Calculated properties

r²SCAN+U run on MgCoSn2V3P6O24 (P1, triclinic) finished: Co 3d PDOS per atom integrated over occupied states = 7.2, centre of gravity of the occupied Co 3d states with respect to the top of the valence band = -3.60 eV, Sn 5s PDOS per atom integrated over occupied states = 1.8, centre of gravity of the occupied Sn 5s states with respect to the top of the valence band = -4.48 eV, Sn 5p PDOS per atom integrated over occupied states = 0.9, centre of gravity of the occupied Sn 5p states with respect to the top of the valence band = -4.48 eV
r2SCAN meta-GGA run on CuNi3Co (R3m, rhombohedral) finished: real part of the dielectric function at 633 nm = -12, imaginary part of the dielectric function at 633 nm = 20